{"compound": "C5H10NO2⁺(aq)", "system": "singlet, protonated at amine N and carboxyl O; ligand, in any protonation state: L-prolinate", "method": "ωB97M-V/SMD//B3LYP-D4 with no outer waters", "most negative IAO atomic charge among the donor atoms [e]": -0.57, "maximum hydrogen IAO charge [e]": 0.440}
{"compound": "C9H7NO in water", "system": "singlet, protonated at phenolic O; ligand, in any protonation state: 8-hydroxyquinolinate", "method": "ωB97M-V/SMD//B3LYP-D4 with no outer waters", "most negative IAO atomic charge among the donor atoms [e]": -0.56, "maximum hydrogen IAO charge [e]": 0.407}